Calculated properties

Si(100)-(2×1) with two H atoms per dimer, one at each end, Si atom (in C4H13N2Si; bonded to H and 2 N, and to Si of the surface) of the adsorbed product of the step Si-H* + SiH(NMe2)3 → Si-SiH(NMe2)2* + HNMe2, θ = 0.85 nm⁻²
functional: r2SCAN+rVV10
remark: the product may have lower forms
bonded Si–H distance: 1.48 Å
bonded Si–N distance: 1.72 Å
d(Si_ads–Si_surf): 2.36 Å
height along the surface normal, measured from the adsorbate-free slab's topmost heavy atom: 2.4 Å